Computed values

ordered In0.25Ga0.75P0.5As0.5 [No. 42] was studied in DFT-PBEsol, where its In2PAs–Ga2PAs mixing energy (P-4m2 endmembers as reference) equals 8.709 meV per atom. Within DFT-HSE06, ordered In0.5Ga0.5P0.5As0.5 [No. 24] (remark: doubtful: it includes the strain energy of another functional's geometry) is found to have an In2PAs–Ga2PAs mixing energy (P-4m2 endmembers as reference) of 9.739 meV per atom.